Crystal  Space group  Case  Theory  Remark  Activation energy for diffusion with a frozen-in vacancy concentration [eV]
tantalum disilicide  P6222, hexagonal  vacancy-assisted Pd migration, substitutional on the Ta site, paired with V_Ta  optB86b-vdW on r2SCAN geometries  the same calculation in r2SCAN missed its lab check; an upper bound  5.03